[HSE06] chalcopyrite CuInSe₂ (space group #122), Li replacing In, 1 in 10 (remark: doubtful: it includes the strain energy of another functional's geometry): energy of substitution = 0.91 eV
[PBEsol] cubic ScCo (space group #221), Ti replacing Sc, 1 in 16: energy of substitution = -0.13 eV